Simulation summary

compound & space group & functional & mean Fe–neighbor distance (7 nearest neighbors) [Å] \\
\hline
FeNi$_{2}$B$_{3}$ & C2/m & PBE & 2.130 \\